First-principles data

a-In-Ga-O (cation ratio In:Ga = 1:2), In atom (neighbours O at 2.06, 2.10, 2.31 and 2.32 Å; nearest metal Ga at 3.06 Å; 2.08 Å from the defect) at an O vacancy (charge +1; the missing O was bonded to 2 In and 1 Ga; nearest metals Ga at 1.9 Å, In at 2.1 Å, In at 2.4 Å, Ga at 3.0 Å and Ga at 3.4 Å) | LAK on r2SCAN geometries (remark: not checked against measurements; a learned potential made the glass; the isotropic part lacks core polarization; this form is never the stable one in HSE06) | isotropic hyperfine constant A_iso of ¹¹⁵In: 1788 MHz | smallest-magnitude principal value of the ¹¹⁵In hyperfine tensor: 1735 MHz | principal value of A(¹¹⁵In) with the second-largest magnitude: 1739 MHz | principal ¹¹⁵In hyperfine coupling constant of greatest magnitude: 1891 MHz
InGaZnO₄ in the amorphous state, In atom (neighbours O at 2.08, 2.16, 2.17, 2.20, 2.25 and 2.32 Å; nearest metal Ga at 2.97 Å; 4.4 Å from the defect) at an O vacancy holding two H (charge +1; as two H on metals; the missing O was bonded to 2 In, 1 Ga and 1 Zn; nearest metals Ga at 2.1 Å, In at 2.2 Å, Zn at 2.3 Å, In at 2.5 Å and Zn at 3.2 Å) | r2SCAN meta-GGA (remark: a learned potential made the glass; the structure isn't a minimum in HSE06; this method's Ga and In couplings were 30 to 70% too small in two measured radicals; the isotropic part lacks core polarization; this form is never the stable one in HSE06) | isotropic hyperfine constant A_iso of ¹¹⁵In: -47.7 MHz | smallest-magnitude principal value of the ¹¹⁵In hyperfine tensor: -34.5 MHz | principal value of A(¹¹⁵In) with the second-largest magnitude: -53.5 MHz | principal ¹¹⁵In hyperfine coupling constant of greatest magnitude: -55.2 MHz
a-In-Zn-O (cation ratio In:Zn = 1:2), In atom (neighbours O at 2.07, 2.12, 2.14, 2.19 and 2.24 Å; nearest metal Zn at 3.04 Å; 3.31 Å from the defect) at interstitial H (charge 0; as H on metal; nearest metals Zn at 1.7 Å, Zn at 1.8 Å, Zn at 2.5 Å, Zn at 3.1 Å and In at 3.3 Å) | LAK on r2SCAN geometries (remark: a learned potential made the glass; the structure isn't a minimum in HSE06; the isotropic part lacks core polarization; this form is never the stable one in HSE06) | isotropic hyperfine constant A_iso of ¹¹⁵In: -59.8 MHz | smallest-magnitude principal value of the ¹¹⁵In hyperfine tensor: -58.4 MHz | principal value of A(¹¹⁵In) with the second-largest magnitude: -59.2 MHz | principal ¹¹⁵In hyperfine coupling constant of greatest magnitude: -61.7 MHz
amorphous In-Zn oxide (In:Zn = 1:1), In atom (neighbours O at 2.09, 2.09, 2.11, 2.23, 2.29 and 2.59 Å; nearest metal Zn at 2.89 Å; 4.53 Å from the defect) at interstitial H (charge 0; as H on metal; nearest metals Zn at 1.8 Å, Zn at 1.8 Å, Zn at 2.9 Å, Zn at 3.1 Å and In at 3.6 Å) | LAK on r2SCAN geometries (remark: a learned potential made the glass; the isotropic part lacks core polarization; this form is never the stable one in HSE06) | isotropic hyperfine constant A_iso of ¹¹⁵In: -24.6 MHz | smallest-magnitude principal value of the ¹¹⁵In hyperfine tensor: -23.0 MHz | principal value of A(¹¹⁵In) with the second-largest magnitude: -25.2 MHz | principal ¹¹⁵In hyperfine coupling constant of greatest magnitude: -25.6 MHz
amorphous In-Ga-Zn oxide (In:Ga:Zn = 2:1:2), In atom (neighbours O at 1.97, 2.04, 2.13 and 2.17 Å; nearest metal In at 3.16 Å; 2.5 Å from the defect) at an O vacancy (charge +1; the missing O was bonded to 1 In and 3 Zn; nearest metals Zn at 1.6 Å, Zn at 1.9 Å, In at 2.5 Å, Zn at 3.2 Å and Zn at 3.5 Å) | r2SCAN meta-GGA (remark: not checked against measurements; a learned potential made the glass; this method's Ga and In couplings were 30 to 70% too small in two measured radicals; the isotropic part lacks core polarization; this form is never the stable one in HSE06) | isotropic hyperfine constant A_iso of ¹¹⁵In: 180 MHz | smallest-magnitude principal value of the ¹¹⁵In hyperfine tensor: 165 MHz | principal value of A(¹¹⁵In) with the second-largest magnitude: 169 MHz | principal ¹¹⁵In hyperfine coupling constant of greatest magnitude: 205 MHz
a-In-Zn-O (cation ratio In:Zn = 1:3), In atom (neighbours O at 2.09, 2.13, 2.14, 2.16 and 2.22 Å; nearest metal Zn at 2.96 Å; 4.01 Å from the defect) at interstitial H (charge 0; as H on metal; nearest metals Zn at 1.7 Å, Zn at 2.0 Å, Zn at 2.2 Å, Zn at 2.7 Å and Zn at 2.8 Å) | HSE06 on r2SCAN geometries (remark: a learned potential made the glass; the structure isn't a minimum in HSE06; this method's Ga and In couplings were 30 to 70% too small in two measured radicals; the isotropic part lacks core polarization; this form is never the stable one in HSE06) | isotropic hyperfine constant A_iso of ¹¹⁵In: -47.9 MHz | smallest-magnitude principal value of the ¹¹⁵In hyperfine tensor: -43.9 MHz | principal value of A(¹¹⁵In) with the second-largest magnitude: -49.8 MHz | principal ¹¹⁵In hyperfine coupling constant of greatest magnitude: -49.9 MHz
amorphous phase of In-Ga-Zn-O with 2:1:1 cation stoichiometry, In atom (neighbours O at 2.12, 2.16, 2.17 and 2.26 Å; nearest metal In at 3.16 Å; 1.87 Å from the defect) with the most spin in its sphere at an O vacancy (charge +1; the missing O was bonded to 2 In and 1 Ga; nearest metals In at 1.9 Å, Ga at 2.2 Å, In at 2.2 Å, Zn at 3.8 Å and In at 3.9 Å) | LAK on r2SCAN geometries (remark: not checked against measurements; a learned potential made the glass; the isotropic part lacks core polarization; this form is never the stable one in HSE06) | isotropic hyperfine constant A_iso of ¹¹⁵In: 3539 MHz | smallest-magnitude principal value of the ¹¹⁵In hyperfine tensor: 3435 MHz | principal value of A(¹¹⁵In) with the second-largest magnitude: 3440 MHz | principal ¹¹⁵In hyperfine coupling constant of greatest magnitude: 3742 MHz
amorphous In-Ga oxide (In:Ga = 1:5), In atom (neighbours O at 2.04, 2.06, 2.10, 2.18 and 2.30 Å; nearest metal Ga at 3.25 Å; 5.19 Å from the defect) at an O vacancy (charge +1; the missing O was bonded to 1 In and 2 Ga; nearest metals Ga at 1.5 Å, Ga at 2.0 Å, In at 2.5 Å, Ga at 3.3 Å and Ga at 3.6 Å) | LAK on r2SCAN geometries (remark: not checked against measurements; a learned potential made the glass; the isotropic part lacks core polarization; this form is never the stable one in HSE06) | isotropic hyperfine constant A_iso of ¹¹⁵In: 133 MHz | smallest-magnitude principal value of the ¹¹⁵In hyperfine tensor: 130 MHz | principal value of A(¹¹⁵In) with the second-largest magnitude: 130 MHz | principal ¹¹⁵In hyperfine coupling constant of greatest magnitude: 139 MHz
a-In-Ga-O (cation ratio In:Ga = 1:1), In atom (neighbours O at 2.02, 2.15, 2.18, 2.18, 2.24 and 2.25 Å; nearest metal In at 3.13 Å; 5.2 Å from the defect) at an O vacancy holding one H (charge 0; as H on metal; the missing O was bonded to 3 Ga; nearest metals Ga at 1.8 Å, In at 2.0 Å, Ga at 2.7 Å, Ga at 3.3 Å and Ga at 3.4 Å) | HSE06 on r2SCAN geometries (remark: not checked against measurements; a learned potential made the glass; this method's Ga and In couplings were 30 to 70% too small in two measured radicals; the isotropic part lacks core polarization; this form is never the stable one in HSE06) | isotropic hyperfine constant A_iso of ¹¹⁵In: 53.2 MHz | smallest-magnitude principal value of the ¹¹⁵In hyperfine tensor: 50.8 MHz | principal value of A(¹¹⁵In) with the second-largest magnitude: 50.9 MHz | principal ¹¹⁵In hyperfine coupling constant of greatest magnitude: 57.8 MHz
a-In-Ga-O (cation ratio In:Ga = 3:1), In atom (neighbours O at 2.10, 2.12, 2.13 and 2.20 Å; nearest metal Ga at 3.13 Å; 2.39 Å from the defect) at an O vacancy (charge +1; the missing O was bonded to 2 In and 1 Ga; nearest metals Ga at 2.0 Å, In at 2.3 Å, In at 2.4 Å, Ga at 2.9 Å and In at 3.5 Å) | HSE06 on r2SCAN geometries (remark: not checked against measurements; a learned potential made the glass; it may ionize in a larger cell; this method's Ga and In couplings were 30 to 70% too small in two measured radicals; the isotropic part lacks core polarization; this form is never the stable one in HSE06) | isotropic hyperfine constant A_iso of ¹¹⁵In: 536 MHz | smallest-magnitude principal value of the ¹¹⁵In hyperfine tensor: 524 MHz | principal value of A(¹¹⁵In) with the second-largest magnitude: 526 MHz | principal ¹¹⁵In hyperfine coupling constant of greatest magnitude: 557 MHz
amorphous In-Ga-Zn oxide (In:Ga:Zn = 5:1:6), In atom (neighbours O at 2.04, 2.05, 2.16, 2.33, 2.40 and 2.56 Å; nearest metal Ga at 2.96 Å; 2.49 Å from the defect) at interstitial H (charge 0; as H on metal; nearest metals Zn at 1.7 Å, In at 2.3 Å, In at 2.5 Å, In at 3.1 Å and Zn at 3.2 Å) | LAK on r2SCAN geometries (remark: a learned potential made the glass; the structure isn't a minimum in HSE06; the isotropic part lacks core polarization; this form is never the stable one in HSE06) | isotropic hyperfine constant A_iso of ¹¹⁵In: -71.3 MHz | smallest-magnitude principal value of the ¹¹⁵In hyperfine tensor: -70.0 MHz | principal value of A(¹¹⁵In) with the second-largest magnitude: -71.1 MHz | principal ¹¹⁵In hyperfine coupling constant of greatest magnitude: -72.8 MHz
amorphous phase of In-Ga-Zn-O with 1:3:2 cation stoichiometry, In atom (neighbours O at 2.11, 2.12, 2.17, 2.20, 2.23 and 2.48 Å; nearest metal Ga at 3.01 Å; 5.54 Å from the defect) at an O vacancy (charge +1; the missing O was bonded to 2 Ga and 1 Zn; nearest metals Ga at 1.7 Å, Zn at 2.9 Å, Ga at 3.0 Å, Ga at 3.1 Å and Ga at 3.3 Å) | r2SCAN meta-GGA (remark: not checked against measurements; a learned potential made the glass; this method's Ga and In couplings were 30 to 70% too small in two measured radicals; the isotropic part lacks core polarization; this form is never the stable one in HSE06) | isotropic hyperfine constant A_iso of ¹¹⁵In: 63.2 MHz | smallest-magnitude principal value of the ¹¹⁵In hyperfine tensor: 61.8 MHz | principal value of A(¹¹⁵In) with the second-largest magnitude: 61.8 MHz | principal ¹¹⁵In hyperfine coupling constant of greatest magnitude: 66.0 MHz
amorphous phase of In-Ga-Zn-O with 3:2:1 cation stoichiometry, In atom (neighbours O at 2.04, 2.06, 2.11, 2.22 and 2.36 Å; nearest metal Ga at 3.17 Å; 2.56 Å from the defect) at an O vacancy (charge +1; the missing O was bonded to 1 In, 1 Ga and 1 Zn; nearest metals Ga at 1.9 Å, Zn at 2.5 Å, In at 2.6 Å, In at 3.1 Å and Ga at 3.4 Å) | HSE06 on r2SCAN geometries (remark: not checked against measurements; a learned potential made the glass; it may ionize in a larger cell; this method's Ga and In couplings were 30 to 70% too small in two measured radicals; the isotropic part lacks core polarization; this form is never the stable one in HSE06) | isotropic hyperfine constant A_iso of ¹¹⁵In: 111 MHz | smallest-magnitude principal value of the ¹¹⁵In hyperfine tensor: 109 MHz | principal value of A(¹¹⁵In) with the second-largest magnitude: 109 MHz | principal ¹¹⁵In hyperfine coupling constant of greatest magnitude: 116 MHz
amorphous phase of In-Ga-Zn-O with 2:3:1 cation stoichiometry, In atom (neighbours O at 2.06, 2.10, 2.20, 2.20, 2.45 and 2.48 Å; nearest metal Ga at 3.01 Å; 5.13 Å from the defect) at an O vacancy (charge +1; the missing O was bonded to 1 In and 2 Ga; nearest metals Ga at 1.8 Å, In at 2.3 Å, Ga at 2.6 Å, Ga at 3.4 Å and Ga at 3.8 Å) | r2SCAN meta-GGA (remark: not checked against measurements; a learned potential made the glass; this method's Ga and In couplings were 30 to 70% too small in two measured radicals; the isotropic part lacks core polarization; this form is never the stable one in HSE06) | isotropic hyperfine constant A_iso of ¹¹⁵In: 77.4 MHz | smallest-magnitude principal value of the ¹¹⁵In hyperfine tensor: 75.2 MHz | principal value of A(¹¹⁵In) with the second-largest magnitude: 75.6 MHz | principal ¹¹⁵In hyperfine coupling constant of greatest magnitude: 81.3 MHz
amorphous In-Ga-Zn oxide (In:Ga:Zn = 1:2:1), In atom (neighbours O at 2.10, 2.10, 2.15, 2.29 and 2.52 Å; nearest metal Ga at 2.90 Å; 4.45 Å from the defect) at an O vacancy holding one H (charge 0; as H on metal; the missing O was bonded to 1 In, 1 Ga and 1 Zn; nearest metals In at 2.0 Å, Zn at 2.1 Å, Ga at 2.5 Å, Ga at 3.2 Å and Zn at 3.5 Å) | r2SCAN meta-GGA (remark: not checked against measurements; a learned potential made the glass; this method's Ga and In couplings were 30 to 70% too small in two measured radicals; the isotropic part lacks core polarization; this form is never the stable one in HSE06) | isotropic hyperfine constant A_iso of ¹¹⁵In: 1268 MHz | smallest-magnitude principal value of the ¹¹⁵In hyperfine tensor: 1211 MHz | principal value of A(¹¹⁵In) with the second-largest magnitude: 1217 MHz | principal ¹¹⁵In hyperfine coupling constant of greatest magnitude: 1376 MHz
amorphous phase of In-Ga-Zn-O with 10:1:1 cation stoichiometry, In atom (neighbours O at 2.06, 2.12, 2.17, 2.20, 2.35 and 2.43 Å; nearest metal In at 3.25 Å; 5.93 Å from the defect) at an O vacancy holding one H (charge 0; as H on metal; the missing O was bonded to 4 In; nearest metals In at 1.9 Å, In at 2.3 Å, Zn at 2.6 Å, In at 2.8 Å and In at 2.9 Å) | r2SCAN meta-GGA (remark: not checked against measurements; a learned potential made the glass; it may ionize in a larger cell; this method's Ga and In couplings were 30 to 70% too small in two measured radicals; the isotropic part lacks core polarization; this form is never the stable one in HSE06) | isotropic hyperfine constant A_iso of ¹¹⁵In: 114 MHz | smallest-magnitude principal value of the ¹¹⁵In hyperfine tensor: 111 MHz | principal value of A(¹¹⁵In) with the second-largest magnitude: 112 MHz | principal ¹¹⁵In hyperfine coupling constant of greatest magnitude: 120 MHz
amorphous phase of In-Ga-Zn-O with 4:1:1 cation stoichiometry, In atom (neighbours O at 2.10, 2.12, 2.12, 2.26 and 2.32 Å; nearest metal In at 3.17 Å; 2.23 Å from the defect) with the most spin in its sphere at an O vacancy (charge +1; the missing O was bonded to 4 In; nearest metals In at 2.2 Å, In at 2.2 Å, In at 2.3 Å, In at 2.7 Å and In at 3.8 Å) | HSE06 on r2SCAN geometries (remark: not checked against measurements; a learned potential made the glass; it may ionize in a larger cell; this method's Ga and In couplings were 30 to 70% too small in two measured radicals; the isotropic part lacks core polarization; this form is never the stable one in HSE06) | isotropic hyperfine constant A_iso of ¹¹⁵In: 1710 MHz | smallest-magnitude principal value of the ¹¹⁵In hyperfine tensor: 1670 MHz | principal value of A(¹¹⁵In) with the second-largest magnitude: 1674 MHz | principal ¹¹⁵In hyperfine coupling constant of greatest magnitude: 1787 MHz
amorphous phase of In-Ga-Zn-O with 2:1:3 cation stoichiometry, In atom (neighbours O at 2.11, 2.13, 2.18, 2.22, 2.27 and 2.36 Å; nearest metal In at 3.07 Å; 4.39 Å from the defect) at an O vacancy holding one H (charge 0; as H on metal; the missing O was bonded to 2 In, 1 Ga and 1 Zn; nearest metals In at 1.7 Å, In at 1.8 Å, Ga at 2.5 Å, Zn at 2.6 Å and Zn at 3.2 Å) | r2SCAN meta-GGA (remark: not checked against measurements; a learned potential made the glass; this method's Ga and In couplings were 30 to 70% too small in two measured radicals; the isotropic part lacks core polarization; this form is never the stable one in HSE06) | isotropic hyperfine constant A_iso of ¹¹⁵In: -25.7 MHz | smallest-magnitude principal value of the ¹¹⁵In hyperfine tensor: -25.1 MHz | principal value of A(¹¹⁵In) with the second-largest magnitude: -25.8 MHz | principal ¹¹⁵In hyperfine coupling constant of greatest magnitude: -26.3 MHz
amorphous phase of In-Ga-Zn-O with 1:4:1 cation stoichiometry, In atom (neighbours O at 2.05, 2.10, 2.13, 2.18 and 2.18 Å; nearest metal Zn at 3.05 Å; 4.47 Å from the defect) at an O vacancy (charge +1; the missing O was bonded to 1 In and 2 Ga; nearest metals In at 1.4 Å, Ga at 1.8 Å, Ga at 3.2 Å, Ga at 3.3 Å and Ga at 3.4 Å) | LAK on r2SCAN geometries (remark: not checked against measurements; a learned potential made the glass; the isotropic part lacks core polarization; this form is never the stable one in HSE06) | isotropic hyperfine constant A_iso of ¹¹⁵In: 31.2 MHz | smallest-magnitude principal value of the ¹¹⁵In hyperfine tensor: 28.5 MHz | principal value of A(¹¹⁵In) with the second-largest magnitude: 28.9 MHz | principal ¹¹⁵In hyperfine coupling constant of greatest magnitude: 36.1 MHz
a-In-Zn-O (cation ratio In:Zn = 5:1), In atom (neighbours O at 2.10, 2.15, 2.18 and 2.19 Å; nearest metal In at 3.15 Å; 2.02 Å from the defect) with the most spin in its sphere at an O vacancy (charge +1; the missing O was bonded to 3 In; nearest metals In at 2.0 Å, In at 2.0 Å, In at 2.3 Å, Zn at 3.4 Å and Zn at 3.5 Å) | HSE06 on r2SCAN geometries (remark: not checked against measurements; a learned potential made the glass; it may ionize in a larger cell; this method's Ga and In couplings were 30 to 70% too small in two measured radicals; the isotropic part lacks core polarization; this form is never the stable one in HSE06) | isotropic hyperfine constant A_iso of ¹¹⁵In: 3065 MHz | smallest-magnitude principal value of the ¹¹⁵In hyperfine tensor: 3000 MHz | principal value of A(¹¹⁵In) with the second-largest magnitude: 3004 MHz | principal ¹¹⁵In hyperfine coupling constant of greatest magnitude: 3193 MHz